Simulation summary

1. 4H-carborundum, pair made of a carbon antisite on the silicon site and boron replacing silicon, 4H structure, complex on a Si k-site and a second Si k-site, net charge 0, spin state S = 1/2, approximate point group C1: DFT-HSE06 net spin on all the B atoms 0.02 electrons, net spin on all the C atoms 0.92 electrons, net spin on all the Si atoms 0.06 electrons
2. cubic boron nitride, pair made of magnesium replacing boron and carbon replacing boron, +1 charge state, S = 1/2, symmetry close to Cs: r2SCAN on HSE06 geometries net spin on all the B atoms -0.02 electrons, net spin on all the C atoms 0.00 electrons, net spin on all the Mg atoms 0.02 electrons, net spin on all the N atoms 1.00 electrons
3. zinc-blende indium(III) phosphide in F-43m, pair made of a hydrogen interstitial defect and boron replacing indium, 0 charge state, S = 1/2, near-C3v symmetry: PBEsol on HSE06 geometries (remark: this charge is never the stable one) net spin on all the B atoms 0.12 electrons, net spin on all the H atoms 0.12 electrons, net spin on all the In atoms 0.11 electrons, net spin on all the P atoms 0.64 electrons
4. B1 magnesia, pair made of lithium replacing magnesium and boron replacing magnesium, -1 charge state, S = 1/2, symmetry close to Cs: DFT-HSE06 net spin on all the B atoms 0.65 electrons, net spin on all the Li atoms 0.00 electrons, net spin on all the Mg atoms 0.06 electrons, net spin on all the O atoms 0.29 electrons